Relaxed structures from a DFT study of Al(CH3)Cl2 adsorbed on Al/Cu-terminated θ-CuAl2(101)

They can include metastable forms and reference structures, such as a clean host or a free molecule. Learned potentials proposed many of the starting structures, and made any amorphous part.

A slab (Al49CCl2Cu24H3), relaxed in rev-vdW-DF2 with the first 30 atoms held:
79
Lattice="12.0884 0 0 -3.0221 11.6434 0 0 0 25" pbc="T T F"
Al 3.979 2.763 6
Al 10.023 2.763 6
Al 0.957 6.644 6
Al 7.001 6.644 6
Al -2.065 10.525 6
Al 3.979 10.525 6
Cu 0 1.254 6.348
Cu 6.044 1.254 6.348
Cu 3.022 5.135 6.348
Cu 9.066 5.135 6.348
Cu 0 9.016 6.348
Cu 6.044 9.016 6.348
Al 0.957 3.626 6.696
Al 7.001 3.626 6.696
Al 3.979 7.507 6.696
Al 10.023 7.507 6.696
Al 0.957 11.388 6.696
Al 7.001 11.388 6.696
Al 2.065 1.235 7.896
Al 8.11 1.235 7.896
Al -0.957 5.116 7.896
Al 5.088 5.116 7.896
Al 2.065 8.997 7.896
Al 8.11 8.997 7.896
Cu 3.022 3.607 8.244
Cu 9.066 3.607 8.244
Cu 0 7.488 8.244
Cu 6.044 7.488 8.244
Cu 3.022 11.369 8.244
Cu 9.066 11.369 8.244
Al 5.069 2.081 8.589
Al 11.105 2.075 8.576
Al 2.03 5.961 8.595
Al 8.085 5.951 8.588
Al 5.064 9.845 8.591
Al -0.965 9.859 8.587
Al 0.975 3.546 9.709
Al 3.976 7.444 9.749
Al 10.001 7.494 9.695
Al 7.016 11.333 9.748
Al 7.011 3.557 9.765
Al 0.975 11.33 9.752
Cu 3.012 2.035 10.144
Cu 6.011 5.917 10.14
Cu 3.001 9.796 10.142
Cu 9.057 9.82 10.138
Cu 9.049 2.028 10.15
Cu -0.034 5.945 10.189
Al 0.981 0.47 10.52
Al 7.008 0.481 10.507
Al 10.028 4.342 10.518
Al 3.992 4.358 10.508
Al 0.917 8.288 10.537
Al 6.99 8.265 10.474
Al 11.093 1.953 11.645
Al 2.038 5.873 11.616
Al 8.044 5.879 11.607
Al 5.047 1.991 11.656
Al 5.021 9.746 11.665
Al -1.042 9.765 11.778
Cu 0.05 4.24 11.942
Cu 3.062 0.422 12.024
Cu 9.085 0.405 12.039
Cu 6.068 4.304 12.036
Cu 3.032 8.179 12.026
Cu 9.041 8.198 11.979
Al -1.378 6.456 12.245
Al 7.699 2.498 12.349
Al 4.685 6.399 12.346
Al 7.679 10.239 12.336
Al 1.679 10.286 12.344
Al 1.676 2.487 12.351
Al 9.461 8.253 14.354
Cl -0.987 6.431 14.494
Cl -1.332 9.953 14.827
H 7.63 6.803 15.406
C 8.132 7.741 15.691
H 7.36 8.52 15.789
H 8.599 7.596 16.677

A slab (Al49CCl2Cu24H3), relaxed in rev-vdW-DF2 with the first 30 atoms held:
79
Lattice="12.0884 0 0 -3.0221 11.6434 0 0 0 25" pbc="T T F"
Al 3.979 2.763 6
Al 10.023 2.763 6
Al 0.957 6.644 6
Al 7.001 6.644 6
Al -2.065 10.525 6
Al 3.979 10.525 6
Cu 0 1.254 6.348
Cu 6.044 1.254 6.348
Cu 3.022 5.135 6.348
Cu 9.066 5.135 6.348
Cu 0 9.016 6.348
Cu 6.044 9.016 6.348
Al 0.957 3.626 6.696
Al 7.001 3.626 6.696
Al 3.979 7.507 6.696
Al 10.023 7.507 6.696
Al 0.957 11.388 6.696
Al 7.001 11.388 6.696
Al 2.065 1.235 7.896
Al 8.11 1.235 7.896
Al -0.957 5.116 7.896
Al 5.088 5.116 7.896
Al 2.065 8.997 7.896
Al 8.11 8.997 7.896
Cu 3.022 3.607 8.244
Cu 9.066 3.607 8.244
Cu 0 7.488 8.244
Cu 6.044 7.488 8.244
Cu 3.022 11.369 8.244
Cu 9.066 11.369 8.244
Al 5.056 2.08 8.589
Al 11.105 2.068 8.598
Al 2.056 5.98 8.572
Al 8.091 5.965 8.587
Al -0.986 9.839 8.578
Al 5.063 9.842 8.584
Al 0.932 3.615 9.682
Al 7.012 3.558 9.747
Al 10.031 7.461 9.739
Al 0.97 11.306 9.708
Al 3.994 7.45 9.759
Al 7.008 11.318 9.751
Cu -0.024 5.942 10.119
Cu 6.034 5.918 10.143
Cu 3.003 9.792 10.146
Cu 2.982 2.044 10.164
Cu 9.075 2.039 10.189
Cu 9.046 9.804 10.151
Al 7.002 0.47 10.492
Al 10.049 4.35 10.5
Al 3.986 4.38 10.499
Al 7.017 8.239 10.501
Al 0.957 8.256 10.502
Al 0.861 0.519 10.592
Al 5.049 1.986 11.607
Al 2.024 5.89 11.619
Al 8.064 5.851 11.649
Al -1.011 9.734 11.636
Al 5.03 9.714 11.655
Cu 3.051 0.363 11.934
Al 11.017 2.033 11.912
Cu 9.039 0.369 12.007
Cu 6.058 4.299 12.023
Cu 0.036 4.373 11.981
Cu 3.034 8.172 12.036
Cu 9.085 8.167 12.033
Al 1.731 2.651 12.209
Al 7.672 2.495 12.327
Al -1.372 6.373 12.323
Al 4.69 6.395 12.343
Al 7.684 10.246 12.343
Al 1.657 10.246 12.353
Al 0.098 3.961 14.328
Cl 10.719 2.251 14.503
Cl 2.122 2.642 14.481
H 0.936 5.862 15.817
C 0.139 5.107 15.906
H -0.818 5.64 16.022
H 0.319 4.522 16.821

A slab (Al49CCl2Cu24H3), relaxed in rev-vdW-DF2 with the first 30 atoms held:
79
Lattice="12.0884 0 0 -3.0221 11.6434 0 0 0 25" pbc="T T F"
Al 3.979 2.763 6
Al 10.023 2.763 6
Al 0.957 6.644 6
Al 7.001 6.644 6
Al -2.065 10.525 6
Al 3.979 10.525 6
Cu 0 1.254 6.348
Cu 6.044 1.254 6.348
Cu 3.022 5.135 6.348
Cu 9.066 5.135 6.348
Cu 0 9.016 6.348
Cu 6.044 9.016 6.348
Al 0.957 3.626 6.696
Al 7.001 3.626 6.696
Al 3.979 7.507 6.696
Al 10.023 7.507 6.696
Al 0.957 11.388 6.696
Al 7.001 11.388 6.696
Al 2.065 1.235 7.896
Al 8.11 1.235 7.896
Al -0.957 5.116 7.896
Al 5.088 5.116 7.896
Al 2.065 8.997 7.896
Al 8.11 8.997 7.896
Cu 3.022 3.607 8.244
Cu 9.066 3.607 8.244
Cu 0 7.488 8.244
Cu 6.044 7.488 8.244
Cu 3.022 11.369 8.244
Cu 9.066 11.369 8.244
Al 5.061 2.075 8.576
Al 11.113 2.081 8.59
Al 2.041 5.951 8.588
Al 8.074 5.961 8.595
Al -0.98 9.845 8.591
Al 5.079 9.859 8.587
Al 7.019 3.546 9.709
Al 10.02 7.444 9.749
Al 3.957 7.494 9.695
Al 0.971 11.333 9.748
Al 0.967 3.557 9.765
Al 7.019 11.33 9.753
Cu 9.056 2.035 10.144
Cu -0.032 5.917 10.14
Cu 3.012 9.82 10.137
Cu 9.045 9.796 10.142
Cu 3.005 2.028 10.151
Cu 6.01 5.945 10.19
Al 0.964 0.481 10.508
Al 7.024 0.471 10.52
Al 3.983 4.343 10.519
Al 10.036 4.357 10.508
Al 0.946 8.265 10.475
Al 6.964 8.286 10.534
Al 5.048 1.954 11.645
Al 2 5.881 11.608
Al 8.083 5.872 11.617
Al 11.091 1.991 11.656
Al -1.022 9.745 11.665
Al 5.004 9.764 11.768
Cu 6.095 4.24 11.943
Cu 3.041 0.405 12.039
Cu 9.105 0.421 12.025
Cu 0.024 4.304 12.036
Cu 2.999 8.2 11.98
Cu 9.077 8.178 12.026
Al 4.668 6.458 12.246
Al 1.655 2.498 12.349
Al -1.359 6.399 12.346
Al 1.636 10.24 12.336
Al 7.72 10.283 12.345
Al 7.72 2.486 12.352
Al 3.416 8.255 14.358
Cl 5.062 6.434 14.493
Cl 4.701 9.954 14.85
H 1.588 6.785 15.388
C 2.082 7.724 15.682
H 1.304 8.497 15.781
H 2.544 7.576 16.671

A slab (Al49CCl2Cu24H3), relaxed in rev-vdW-DF2 with the first 30 atoms held:
79
Lattice="12.0884 0 0 -3.0221 11.6434 0 0 0 25" pbc="T T F"
Al 3.979 2.763 6
Al 10.023 2.763 6
Al 0.957 6.644 6
Al 7.001 6.644 6
Al -2.065 10.525 6
Al 3.979 10.525 6
Cu 0 1.254 6.348
Cu 6.044 1.254 6.348
Cu 3.022 5.135 6.348
Cu 9.066 5.135 6.348
Cu 0 9.016 6.348
Cu 6.044 9.016 6.348
Al 0.957 3.626 6.696
Al 7.001 3.626 6.696
Al 3.979 7.507 6.696
Al 10.023 7.507 6.696
Al 0.957 11.388 6.696
Al 7.001 11.388 6.696
Al 2.065 1.235 7.896
Al 8.11 1.235 7.896
Al -0.957 5.116 7.896
Al 5.088 5.116 7.896
Al 2.065 8.997 7.896
Al 8.11 8.997 7.896
Cu 3.022 3.607 8.244
Cu 9.066 3.607 8.244
Cu 0 7.488 8.244
Cu 6.044 7.488 8.244
Cu 3.022 11.369 8.244
Cu 9.066 11.369 8.244
Al 5.064 2.077 8.576
Al 11.121 2.087 8.586
Al 2.062 5.958 8.619
Al 8.096 5.969 8.591
Al -0.973 9.844 8.589
Al 5.074 9.849 8.591
Al 6.998 3.572 9.738
Al 0.966 3.564 9.758
Al 4.001 7.465 9.76
Al 10.038 7.45 9.753
Al 0.966 11.326 9.759
Al 7.017 11.325 9.763
Cu 2.999 2.038 10.142
Cu 9.064 2.042 10.142
Cu 3.001 9.803 10.136
Cu 9.055 9.803 10.149
Cu -0.008 5.924 10.154
Cu 6.026 5.939 10.154
Al 0.963 0.489 10.514
Al 7.014 0.474 10.5
Al 3.978 4.381 10.517
Al 10.03 4.38 10.515
Al 0.963 8.253 10.501
Al 7.009 8.259 10.514
Al 5.04 1.983 11.601
Al 11.094 2 11.664
Al 2.047 5.884 11.686
Al 8.069 5.874 11.65
Al -1 9.751 11.66
Al 5.032 9.758 11.65
Cu 3.047 0.42 12.034
Cu 9.087 0.425 12.033
Cu 0.031 4.312 12.034
Cu 6.063 4.303 12.001
Cu 3.046 8.178 12.005
Cu 9.087 8.182 12.031
Al 1.67 2.52 12.348
Al 7.706 2.514 12.292
Al 1.663 10.262 12.345
Al -1.357 6.4 12.363
Al 4.762 6.448 12.412
Al 7.701 10.272 12.355
Al 6.348 4.628 14.412
Cl 5.519 6.85 14.591
Cl 8.437 4.87 14.977
H 4.174 3.579 15.284
H 5.553 2.494 15.586
C 5.23 3.547 15.597
H 5.292 3.912 16.635

A slab (Al49CCl2Cu24H3), relaxed in rev-vdW-DF2 with the first 30 atoms held:
79
Lattice="12.0884 0 0 -3.0221 11.6434 0 0 0 25" pbc="T T F"
Al 3.979 2.763 6
Al 10.023 2.763 6
Al 0.957 6.644 6
Al 7.001 6.644 6
Al -2.065 10.525 6
Al 3.979 10.525 6
Cu 0 1.254 6.348
Cu 6.044 1.254 6.348
Cu 3.022 5.135 6.348
Cu 9.066 5.135 6.348
Cu 0 9.016 6.348
Cu 6.044 9.016 6.348
Al 0.957 3.626 6.696
Al 7.001 3.626 6.696
Al 3.979 7.507 6.696
Al 10.023 7.507 6.696
Al 0.957 11.388 6.696
Al 7.001 11.388 6.696
Al 2.065 1.235 7.896
Al 8.11 1.235 7.896
Al -0.957 5.116 7.896
Al 5.088 5.116 7.896
Al 2.065 8.997 7.896
Al 8.11 8.997 7.896
Cu 3.022 3.607 8.244
Cu 9.066 3.607 8.244
Cu 0 7.488 8.244
Cu 6.044 7.488 8.244
Cu 3.022 11.369 8.244
Cu 9.066 11.369 8.244
Al 5.069 2.083 8.587
Al 11.123 2.099 8.571
Al 2.041 5.96 8.584
Al 8.081 5.958 8.578
Al -0.988 9.842 8.589
Al 5.06 9.83 8.598
Al 7.009 3.58 9.739
Al 10.036 7.424 9.708
Al 0.968 11.32 9.747
Al 6.976 11.378 9.681
Al 0.972 3.569 9.759
Al 3.985 7.437 9.751
Cu 3.012 2.036 10.143
Cu 9.042 2.062 10.119
Cu -0.019 5.911 10.146
Cu 6.024 5.923 10.151
Cu 3.031 9.801 10.189
Cu 9.026 9.807 10.164
Al 0.963 0.499 10.499
Al 7.027 0.469 10.499
Al 3.995 4.358 10.501
Al 10.023 4.375 10.502
Al 0.958 8.232 10.493
Al 6.905 8.282 10.592
Al 5.042 1.97 11.649
Al 11.09 2.009 11.619
Al 8.056 5.853 11.636
Al -0.995 9.748 11.608
Al 2.007 5.833 11.655
Cu 9.095 8.125 11.934
Al 4.973 9.796 11.914
Cu 3.035 0.418 12.023
Cu 9.102 0.492 11.979
Cu 0.011 4.29 12.037
Cu 6.063 4.285 12.033
Cu 2.995 8.132 12.007
Al 7.776 10.415 12.208
Al 1.668 2.513 12.343
Al 7.693 2.491 12.323
Al 4.662 6.365 12.343
Al 1.628 10.257 12.327
Al -1.365 6.365 12.353
Al 9.167 0.084 14.326
Cl 4.677 10.017 14.503
Cl 8.167 10.403 14.48
H 10.012 1.985 15.809
C 9.218 1.228 15.905
H 8.261 1.757 16.034
H 9.412 0.64 16.815
